Calculated properties

r²SCAN+rVV10 predicts that the 180° ferroelectric domain wall parallel to (110) in the polar orthorhombic (Pca2_1) phase of Zr0.75Hf0.25O2 (with the tetragonal pattern reversed and the polar layers in register, cations ordered with one Hf in each 12-atom cell) (remark: not checked against measurements) has a wall energy of 151.6 mJ/m², a barrier for the whole wall to move one step (with oxygen crossing the cation plane) of 57.1 mJ/m², a field that removes the barrier for the whole wall to move at 0 K (with oxygen crossing the cation plane) of 3.8 MV/cm, a change in polarization across the wall (with oxygen crossing the cation plane) of 133.5 μC/cm² and an expansion across the wall of -7 pm.
HSE06 on r²SCAN+rVV10 geometries predicts that rock-salt-structured MgO with Mg-site Be substitution (4 in 16 f.u.) ((001) thin film with -1% in-plane biaxial strain, single quasirandom configuration, P1 space group) (remark: not checked against measurements) has a calculated band gap of 6.6 eV.
binary-encounter-Bethe (BEB) theory on Hartree-Fock orbitals with an ωB97M-V threshold gives gaseous WOCl4(C2H4) (name: tetrachloro(ethylene)oxotungsten) (remark: not checked against measurements; Hartree-Fock's electronic state may differ from DFT's) a peak total electron-impact ionization cross section of 21.2 Å² and an electron energy at the peak of the ionization cross section of 77 eV.
DFT (r2SCAN) gives an O atom (bonded to 1 In, 1 Ga and 1 Zn; 3.21 Å from the defect) at interstitial H (charge +1; as a hydroxyl; nearest metals Zn at 2.4 Å, Zn at 2.5 Å, Zn at 2.6 Å, In at 2.7 Å and Zn at 2.9 Å) in amorphous InGaZnO4 (remark: such values missed their lab check; a learned potential made the glass; includes a lasting rearrangement of the glass; the sign means little, as η is near 1) a quadrupole coupling C_Q of ¹⁷O of -2.70 MHz and a field-gradient asymmetry η of 0.92.
ωB97M-V//PBE0-D3(BJ) predicts that the gas-phase reaction RhCp(CO)(CNMe) → RhCp(CO) + CNMe (CNMe: methyl isocyanide) (remark: not checked against measurements; a ground state's spin is unsure) has a bond dissociation enthalpy at 298 K of 213.8 kJ/mol, a Gibbs energy of reaction at 298 K and 1 bar of 172 kJ/mol, a Gibbs energy of reaction at 500 K and 1 bar of 141 kJ/mol and a Gibbs energy of reaction at 700 K and 1 bar of 110 kJ/mol.
HSE06+rVV10 on r²SCAN+rVV10 geometries predicts that a single Pt atom on free-standing 1H-MoS2 monolayer with a double O_S substitution at one S column (remark: the same calculation in r2SCAN+rVV10 missed its lab check; a site away from the opening is lower) has a binding energy (at its deepest site, against the free atom, positive if bound) of 2.57 eV and an energy relative to an adatom on the pristine sheet (at its deepest site) of 0.31 eV.
LC-ωPBE + transition-state theory with a kT/h prefactor predicts that a Si dangling bond (backed by three Si, a centre of the Pb family) near the interface of Si4O5N2/Si(001) (0.9 Å into the Si from interface 1, total charge 0, reaction: Si• + HF → Si-F + H) (remark: one path at one site in one model; a route with other bond changes is lower; the released atom ends up bonded, not free; an end point may not be fully relaxed; more than one step, with one saddle converged; not checked against measurements) has a log10 of the zero-point-corrected reverse rate per second (at 125 °C) of -7.0 and a log10 of the zero-point-corrected reverse rate per second (at 400 °C) of 1.4.
r²SCAN with spin–orbit coupling gives Sr2Pb3 (space group P4/mbm) (r2SCAN structure) a ballistic conductance per area (across the (001) plane) of 0.216 ×10¹⁵ S/m², a ballistic conductance per area (across the (100) plane) of 0.260 ×10¹⁵ S/m², a ballistic conductance per area (across the (110) plane) of 0.243 ×10¹⁵ S/m², a ballistic conductance per area (across the (101) plane) of 0.266 ×10¹⁵ S/m² and a ballistic conductance per area (across the (111) plane) of 0.270 ×10¹⁵ S/m².
DFT (r2SCAN) predicts that Co on C's site in Ta2C (space group P-3m1) (remark: not checked against measurements) has a solution energy (against bulk Co and diamond) of 6.08 eV.
LC-ωPBE-D3(BJ)/SMD//B3LYP-D4 with no outer waters predicts that the aqueous conversion of [Sn(C2H8NO)(OH)(H2O)3]²⁺ (roughly square pyramidal, singlet, ligand bound by 1 alcohol OH, protonated at amine N and coordinated alcohol O) to [Sn(C2H7NO)(H2O)3]²⁺ (square pyramidal, singlet, ligand bound by 1 alcohol OH and 1 amine N, protonated at coordinated alcohol O) (balanced by liquid water; ligand, in any protonation state: ethanolamine) (remark: not checked against measurements) has a standard Gibbs energy change at 25 °C of -5.8 kJ/mol.
r²SCAN+rVV10//rev-vdW-DF2 predicts that the decomposition of surface-bound CHC to surface-bound C2 and hydrogen adatom on W(110) (remark: the same calculation in rev-vdW-DF2 missed its lab check) has an activation barrier from the adsorbed reactant of 1.04 eV.
DFT (r2SCAN) predicts that Al (space group Fm-3m) (in compression along [111], other stresses relaxed) (remark: past the first instability in r2SCAN) has a strain energy (at 14% compressive strain) of 154.6 meV/atom, a strain energy (at 15% compressive strain) of 177.1 meV/atom and a strain energy (at 16% compressive strain) of 199.4 meV/atom.
a collision-limit estimate on r²SCAN-D4//PBE0-D3(BJ) gives the gas-phase reaction Se(NMe2)2 → Se(NMe2) + NMe2 (remark: not checked against measurements) a log10 of an upper bound on the high-pressure rate constant in s⁻¹ (200 °C) of 3.4, a log10 of an upper bound on the high-pressure rate constant in s⁻¹ (300 °C) of 6.3 and a log10 of an upper bound on the high-pressure rate constant in s⁻¹ (400 °C) of 8.3.
DFT (LDA) predicts that monoclinic (P21/c) Hf0.5Zr0.5O2 with Ti on 6.25% of the cation sites (clamped to the polar phase's (111) plane at +2% biaxial strain, in its own lowest orientation, one quasi-random Hf15Zr15Ti2O64 cell) (remark: not checked against measurements) has an energy relative to the polar Pca21 film of -18.0 meV per formula unit.
LAK on r²SCAN geometries gives a Ga atom (bonded to 4 O; 2.33 Å from the defect) at interstitial H (charge -1; as a hydroxyl; nearest metals Ga at 2.3 Å, In at 2.7 Å, In at 2.7 Å, Zn at 3.1 Å and In at 3.2 Å) in amorphous In-Ga-Zn-O (In:Ga:Zn = 3:1:2) (remark: such values missed their lab check; a learned potential made the glass; metals trap two of the electrons, and in HSE06 such forms are almost never as stable as charge +1; includes a lasting rearrangement of the glass) a quadrupole coupling C_Q of ⁷¹Ga of 16.8 MHz.
PBEsol ΔSCF on r²SCAN geometries predicts that V(N)-H(i) in wurtzite GaN (charge 0, atom: N with 4 Ga at 1.92 to 1.96 Å, 3.3 Å from the defect) (remark: such values missed their lab check) has a core-level N 1s binding-energy shift (relative to the perfect crystal) of -0.35 eV.
rev-vdW-DF2//r²SCAN+rVV10 gives the reaction Zr(C2H5)3* + F* → Zr vacancy + ZrF(C2H5)3(g) at a top Zr atom (originally bonded to already come out onto the surface, 6.4 Å from its site, and has 6 F) on fluorinated m-ZrO2(-111) with 18.0 F/nm² (for a reconstructed variant of the surface, lateral cell area 1.33 nm²) (remark: not checked against measurements; includes a rearrangement of the surface; the surface has many rebuilt forms, and lower ones may exist; the surface is metastable, as it has a lower form) a desorption energy of the etch product of 1.80 eV.
B2GP-PLYP-D3(BJ)//ωB97X-D3(BJ) predicts that the gas-phase electron-impact dissociative ionization CF3OCHF2 + e⁻ → CHF2⁺ + CF3O + 2e⁻ (parent molecule: difluoromethyl trifluoromethyl ether) (remark: this method's mean absolute error is over its lab check's limit) has a thermochemical threshold energy at 0 K of 13.12 eV.
r²SCAN on r²SCAN+rVV10 geometries gives a surface Co atom (bonded to 9 Co, and to Cl and Mo of the adsorbate; 0.2 Å above the adsorbate-free surface's top heavy atom) beside the adsorbed product of the step MoO2Cl2 → MoOCl2* + O* on bare Co(0001) surface (surface coverage 1.19 nm⁻²) (remark: the product may have lower forms) a Bader charge of Co (ground state) of 0.10 e, a Bader charge of Co (with the core hole, counting its charge) of -0.01 e, a local spin moment of Co (ground state) of 1.76 μB and a local spin moment of Co (with the core hole) of 0.44 μB.
a collision-limit estimate on ωB97M(2)//PBE0-D3(BJ) predicts that the gas-phase reaction ScCl2 → ScCl + Cl (remark: not checked against measurements; a ground state's spin is unsure) has a log10 of an upper bound on the high-pressure rate constant in s⁻¹ (200 °C) of -39.2, a log10 of an upper bound on the high-pressure rate constant in s⁻¹ (300 °C) of -29.7 and a log10 of an upper bound on the high-pressure rate constant in s⁻¹ (400 °C) of -23.0.
RPBE predicts that the C54 TiSi2(001) / 4 atomic planes of hcp Ti(0001) / bcc Mo(110) junction (layers given bottom to top with 7, 19 and 21 surface cells, strained no more than 2.9%, close-packed directions each rotated from the preceding crystal's by 11° then 0°, cell chosen with a < b < c) (remark: the same calculation in r2SCAN missed its lab check; an idealized interface; a lower structure may exist) has a work of adhesion (between the lower TiSi2 and the Ti) of 3.28 J/m² and a work of adhesion (between the Ti and the upper Mo) of 4.21 J/m².
DFT (r2SCAN) predicts that a Zn atom (bonded to 4 O; 3.62 Å from the defect) at an O vacancy (charge +2; the missing O was bonded to 3 In and 1 Zn; nearest metals Zn at 1.7 Å, In at 2.6 Å, In at 2.7 Å, In at 2.8 Å and Zn at 3.2 Å) in non-crystalline In-Zn oxide of metal composition In:Zn = 1:3 (remark: such values missed their lab check; a learned potential made the glass; includes a lasting rearrangement of the glass) has a quadrupole coupling C_Q of ⁶⁷Zn of 17.3 MHz and a field-gradient asymmetry η of 0.86.
HSE06-D3(BJ)//r²SCAN+rVV10 gives the reaction Al* + 3 F* + 2 C2H6(g) → Al vacancy + AlF(C2H5)2(g) + 2 HF(g) at a top Al atom (originally bonded to 2 O and 2 F) on a-Al2O3 surface, F surface density 7.2 nm⁻² (1.11 nm² supercell) (remark: r2SCAN+rVV10 missed its lab check on which materials etch; one patch of a glass that a learned potential made; the surface is metastable, as it has a lower form) an overall reaction energy per atom removed of 6.96 eV.
DFT (LDA) gives perovskite SrHfO3 with 1 Y for Hf and 1 Ta for Hf in 8 formula units (lowest arrangement found, stress-free, space group P-1, pseudocubic axes a ≤ b ≤ c, single domain at 0 K and fixed strain) (remark: the same calculation in r2SCAN+rVV10 missed its lab check) a mean static permittivity of 32.7, a static permittivity along a of 37.1, a static permittivity along b of 33.7 and a static permittivity along c of 27.4.